When orthorhombic IrIn3 (Pnma) (r2SCAN-relaxed structure, c < a < b) is calculated with HSE06 + Boltzmann transport with a constant mean free path (remark: not checked against measurements), the transverse ordinary magnetoresistance Δρ/ρ0 (three-axis mean, B × mean free path = 100 T·nm) is 3.2 %, the transverse ordinary magnetoresistance Δρ/ρ0 (three-axis mean, B × mean free path = 1000 T·nm) is 76 %, the orbital Δρ∥/ρ0 averaged over three axes at Bℓ = 100 T·nm is 2.2 % and the orbital Δρ∥/ρ0 averaged over three axes at Bℓ = 1000 T·nm is 38 %.
When tetragonal BaZn2Sn2 (P4/nmm) (DFT-r2SCAN optimised crystal structure) is calculated with r2SCAN with spin–orbit coupling + Boltzmann transport with a constant mean free path (remark: not checked against measurements), the transverse ordinary magnetoresistance Δρ/ρ0 (three-axis mean, B × mean free path = 100 T·nm) is 4.6 %, the transverse ordinary magnetoresistance Δρ/ρ0 (three-axis mean, B × mean free path = 1000 T·nm) is 110 %, the orbital Δρ∥/ρ0 averaged over three axes at Bℓ = 100 T·nm is 2.2 % and the orbital Δρ∥/ρ0 averaged over three axes at Bℓ = 1000 T·nm is 21 %.
We ran LAK + Boltzmann transport with a constant mean free path on Li9Al4 (C2/m) (r2SCAN structure, axes b < c < a) (remark: not checked against measurements) and found that its transverse ordinary magnetoresistance Δρ/ρ0 (three-axis mean, B × mean free path = 100 T·nm) is 2.1 %, its transverse ordinary magnetoresistance Δρ/ρ0 (three-axis mean, B × mean free path = 1000 T·nm) is 47 %, its orbital Δρ∥/ρ0 averaged over three axes at Bℓ = 100 T·nm is 0.75 % and its orbital Δρ∥/ρ0 averaged over three axes at Bℓ = 1000 T·nm is 15 %.
We ran HSE06 + Boltzmann transport with a constant mean free path on tetragonal Pd5CdP (P4/mmm) (DFT-r2SCAN optimised crystal structure) (remark: not checked against measurements) and found that its transverse ordinary magnetoresistance Δρ/ρ0 (three-axis mean, B × mean free path = 100 T·nm) is 1.3 %, its transverse ordinary magnetoresistance Δρ/ρ0 (three-axis mean, B × mean free path = 1000 T·nm) is 38 %, its orbital Δρ∥/ρ0 averaged over three axes at Bℓ = 100 T·nm is 0.49 % and its orbital Δρ∥/ρ0 averaged over three axes at Bℓ = 1000 T·nm is 11 %.
When Zr3Te (I-4) (r2SCAN structure) is calculated with LAK + Boltzmann transport with a constant mean free path (remark: not checked against measurements), the transverse ordinary magnetoresistance Δρ/ρ0 (three-axis mean, B × mean free path = 100 T·nm) is 3.0 %, the transverse ordinary magnetoresistance Δρ/ρ0 (three-axis mean, B × mean free path = 1000 T·nm) is 84 %, the orbital Δρ∥/ρ0 averaged over three axes at Bℓ = 100 T·nm is 1.3 % and the orbital Δρ∥/ρ0 averaged over three axes at Bℓ = 1000 T·nm is 21 %.
When orthorhombic Y2Rh3Sn5 (Cmc2_1) (at the r2SCAN equilibrium geometry, lattice constants ordered a < c < b) is calculated with LAK + Boltzmann transport with a constant mean free path (remark: not checked against measurements), the transverse ordinary magnetoresistance Δρ/ρ0 (three-axis mean, B × mean free path = 100 T·nm) is 3.6 %, the transverse ordinary magnetoresistance Δρ/ρ0 (three-axis mean, B × mean free path = 1000 T·nm) is 79 %, the orbital Δρ∥/ρ0 averaged over three axes at Bℓ = 100 T·nm is 1.4 % and the orbital Δρ∥/ρ0 averaged over three axes at Bℓ = 1000 T·nm is 23 %.
We ran r2SCAN + Boltzmann transport with a constant mean free path on ZrSiTe (P4/nmm) (r2SCAN structure) (remark: not checked against measurements; without dispersion, so weakly bound layers or chains may lie too far apart) and found that its transverse ordinary magnetoresistance Δρ/ρ0 (three-axis mean, B × mean free path = 100 T·nm) is 3.3 %, its transverse ordinary magnetoresistance Δρ/ρ0 (three-axis mean, B × mean free path = 1000 T·nm) is 100 %, its orbital Δρ∥/ρ0 averaged over three axes at Bℓ = 100 T·nm is 2.7 % and its orbital Δρ∥/ρ0 averaged over three axes at Bℓ = 1000 T·nm is 59 %.
When orthorhombic Ba2BiSb2 (Immm) (crystal structure from r²SCAN, cell edges a, b, c in order of increasing length) is calculated with PBEsol + Boltzmann transport with a constant mean free path (remark: not checked against measurements; without dispersion, so weakly bound layers or chains may lie too far apart), the transverse ordinary magnetoresistance Δρ/ρ0 (three-axis mean, B × mean free path = 100 T·nm) is 2.3 %, the transverse ordinary magnetoresistance Δρ/ρ0 (three-axis mean, B × mean free path = 1000 T·nm) is 44 %, the orbital Δρ∥/ρ0 averaged over three axes at Bℓ = 100 T·nm is 1.3 % and the orbital Δρ∥/ρ0 averaged over three axes at Bℓ = 1000 T·nm is 21 %.